Simulation summary

Task: estimate the r2SCAN result for C1 N2 O3 Ti12 (space group Cmm2, No. 35).
Answer: average bond length from O to its 6 closest atoms 2.086 Å